At the r2SCAN level, beta-ZrSi (space group Cmcm) shows a theoretical bandgap of 0.00 eV. Measurements on ZrSi (B27, Pnma) find a band gap of 0 eV (metallic, no gap).
At the PET-OMat-S (machine-learned potential) level, In₂Ti₆N (space group P3̄m1) shows a ΔE_f of -0.59 eV per atom.
According to LDA, Li2BeZnSb2 (space group P-4m2) (remark: doubtful: it includes the strain energy of another functional's geometry) has a ΔE_f of -0.26 eV per atom.
At the PBEsol level, Zn₄BeSe₄Te (space group Imm2) shows a θ_D from elastic constants of 281.6 K.
According to HSE06, NbLa₂KO₆ (space group C2/m) ((001)-plane biaxial strain: +1%) has a cell parameter a of 12.87 Å, a length of lattice vector b of 5.837 Å, a cell length c of 8.847 Å, a volumetric mass density of 5.268 g/cm3, an avg. NN distance r_NN of 2.128 Å and a shortest K nearest-neighbour distance of 2.645 Å.
At the PBEsol level, Nb₄CN₃ (space group Pm) shows a ΔE_f of -0.87 eV per atom.
At the LDA level, Co₃Ge (space group Pm3̄m) shows a magnetic moment of 0.28 Bohr magnetons per atom.
According to r2SCAN, GeSSe (space group I2₁2₁2₁) (remark: without LO-TO splitting) has a highest phonon wavenumber at q = 0 (without LO–TO splitting) of 382 cm-1.
According to HISS+SOC, CuNb (space group Cmcm) has a theoretical bandgap of 0.00 eV.
According to PET-OMAD-S (machine-learned potential), TaAlBa₂O₆ (space group P4/mmm) has a G_VRH of 110.7 GPa, a Hill-averaged Young's modulus of 271.1 GPa, a second-order elastic constant C11 of 326.1 GPa, a second-order elastic constant C12 of 102.7 GPa, a second-order elastic constant C13 of 97.66 GPa and a second-order elastic constant C33 of 242.8 GPa.
At the HSE06 level, W₄Ti (space group R3̄m) shows a ΔE_f of -0.07 eV per atom.
At the PBEsol level, BaSrMgB2S6 (space group Cm) shows a m_e* of 0.74 m_0.